DFT results

Compound	System	Method	Remark	Electronic (clamped-ion) part of the piezoelectric coefficient e33 [C m⁻²]	Internal-strain contribution to the piezoelectric constant e33 [C m⁻²]	Clamped-ion C33 [GPa]
wurtzite AlN with 25% Fe on the cation sublattice	cell and ions relaxed to zero stress, one Al$_{36}$Fe$_{12}$N$_{48}$ SQS cell, single ferroelectric domain	r2SCAN+rVV10	the gap is narrow, which makes responses unsure; an electronic state is unsure	-0.70	2.07	437
wurtzite GaN co-doped with Be (8.33% of cation sites) and Hf (8.33% of cation sites)	cell and ions relaxed to zero stress, one Ga$_{40}$Be$_4$Hf$_4$N$_{48}$ SQS cell, single ferroelectric domain	r2SCAN+rVV10	-	-0.89	1.87	443
polar Pca2₁ ZrO$_2$ with cation-site La and anion-site H fractions of 3.12% and 1.56% respectively	stress-free, one Zr$_{31}$LaO$_{63}$H SQS, monodomain, 1 = long axis, 3 = polarization direction with fluorite as the nonpolar reference	r2SCAN+rVV10	-	0.64	-2.30	413
Pca2₁ HfO$_2$ with 6.25% Lu on cation sites, compensated by vacancies on 1.56% of O sites	(111) film, 0% biaxial strain, Hf$_{30}$Lu$_2$O$_{63}$ SQS cell, single domain, axis 1 = long axis, axis 3 ∥ P (fluorite reference)	r2SCAN+rVV10	-	0.58	-1.80	445